Calculated properties

Crystal; Symmetry; System; Theory; Calculated band gap [eV]
C2Sn2TiZr3; P3m1, trigonal; uniaxial strain ε = +2.4% along [11-20]; PBEsol; 0.00
C22H16N2; P21/c, monoclinic; at 1 GPa; rVV10; 1.73